Calculated properties

| Formula | Symmetry | Theory | Remark | Effective mass of electrons [m₀] |
|---|---|---|---|---|
| LaAuCdSb2 | P3m1 | HSE06 | doubtful | 0.70 |
| RbGeSbI6 | P312 | TASK | doubtful | 1.42 |